DFT results

r2SCAN run on MgPd3P (P21/c) finished: DOS at E_F = 0.43 per eV per atom
r2SCAN+rVV10 run on InPb₂Br₅ (P2₁/c) finished: elastic modulus c44 = 12.4 GPa, elastic modulus c55 = 12.1 GPa, elastic modulus c66 = 15.1 GPa, elastic modulus c15 = 0.0 GPa, elastic modulus c25 = 0.0 GPa, elastic modulus c35 = -0.1 GPa
r2SCAN+rVV10 run on C16H12CuN8 (C2/c) finished: bulk modulus K = 16 GPa
r2SCAN+rVV10 run on AgBa₂ (Pnma) finished: EFG V_zz (Ag) = 6.44 ×10²¹ V/m², η_Q(Ag) = 0.20